First-principles data

compound  symmetry  system  method  remark  result
KLa₆Hf₁₀Se₆S₂₀  C2/m  -  r2SCAN  -  shear modulus 18 GPa; Young's modulus 46 GPa
Ti-Cu-Al compound Ti₂CuAl₃  R-3m  (10-11)-oriented surface  r2SCAN  -  γ_surf 1.74 J/m2
HoMoO₄Cl  C2/m  -  r2SCAN  4f moments left out  magnetic moment 0.00 μ_B/atom
lanthanum palladium thorium telluride (La₄Pd₂ThTe₈)  P2  -  r²SCAN+rVV10  -  volumetric mass density 7.18 g/cm³; energy relative to competing phases 18 meV/atom; atomisation energy per atom 5.04 eV per atom
barium zinc nitride (BaZn₂N₂)  Pnma  -  HSE06  -  calculated smallest valence-to-conduction band separation at the same k-point 1.81 eV; calculated band gap with SOC 1.81 eV
Ti₂NS₂  R-3m  -  r2SCAN  -  incompressibility 54 GPa
actinium ruthenium sulfide (Ac₅RuS₄)  I4/m  -  r2SCAN  -  incompressibility 63 GPa
lanthanum neodymium oxide (LaNdO₃)  R3c  oxygen vacancy  the study of a defect in HSE06 (with r²SCAN's lattice and size correction)  4f levels left out  donor level below the CBM (HSE06) 1.14 eV; defect acceptor charge transition level (CTL) relative to EV from the HSE06 hybrid functional 4.88 eV; depth of the deepest anion vacancy level from the nearest band edge (HSE06) 2.19 eV